1. PdSn4 (No. 68), (041)-oriented surface: DFT-r2SCAN (remark: perhaps lowered by a distortion) surface energy 0.50 J m-2
2. Ir2Si3 (No. 194), (10-11)-oriented surface: DFT-r2SCAN surface energy 1.60 J m-2
3. Zr5Si4 (No. 92), (210)-oriented surface: DFT-r2SCAN surface energy 2.07 J m-2
4. MnCo3 (No. 123), (111)-oriented surface: DFT-r2SCAN surface energy 2.44 J m-2
5. GaSiPSe (R3m), (10-17) surface: r²SCAN+rVV10 (remark: may be polar) surface energy 0.74 J m-2
6. ordered In0.25Ga0.75S (No. 62), (101)-oriented surface: r²SCAN+rVV10 surface energy 0.50 J m-2
7. Ni2Cr2Ge2O9 (No. 165), (10-12)-oriented surface: r²SCAN+U surface energy 1.79 J m-2
8. Ca3Lu2Ta2Mo3O20 (No. 15), (010)-oriented surface: DFT-r2SCAN surface energy 0.52 J m-2
9. RbGeF3 (No. 33), (031)-oriented surface: DFT-r2SCAN (remark: perhaps lowered by a distortion) surface energy 0.22 J m-2
10. ε-titanium monoxide, (11-20)-oriented surface: DFT-PBEsol surface energy 1.84 J m-2
11. Pt6Si5 (No. 11), (102)-oriented surface: DFT-r2SCAN surface energy 1.65 J m-2
12. Rb2Au3 (Immm), (112) surface: DFT-r2SCAN surface energy 0.33 J m-2
13. TeO2 (P212121), (110) surface: r²SCAN+D4 surface energy 0.45 J m-2
14. ordered RbBr0.5Cl2.5 (No. 11), (011)-oriented surface: DFT-r2SCAN surface energy 0.12 J m-2
15. MgAu2O4 (No. 88), (121)-oriented surface: DFT-r2SCAN surface energy 1.31 J m-2
16. Pt3Zn2Ga (No. 123), (203)-oriented surface: r²SCAN+rVV10 surface energy 1.74 J m-2
17. body-centered cubic mercury, (110)-oriented surface: DFT-r2SCAN surface energy 0.23 J m-2
18. RuBe3 (No. 62), (101)-oriented surface: DFT-r2SCAN surface energy 2.58 J m-2
19. Tl3TaS2 (No. 187), (0001)-oriented surface: r²SCAN+rVV10 surface energy 0.38 J m-2
20. Li3Pt4Al (Im-3m), (110) surface: DFT-r2SCAN surface energy 1.60 J m-2
21. Sc3C4 (No. 128), (110)-oriented surface: DFT-r2SCAN surface energy 1.77 J m-2
22. CsRu(CN)3 (No. 100), (001)-oriented surface: r²SCAN+rVV10 surface energy 0.55 J m-2
23. Fe8Co7Ni (No. 160), (11-20)-oriented surface: DFT-r2SCAN surface energy 2.62 J m-2
24. germanium selenide (No. 160), (01-12)-oriented surface: DFT-r2SCAN surface energy 0.20 J m-2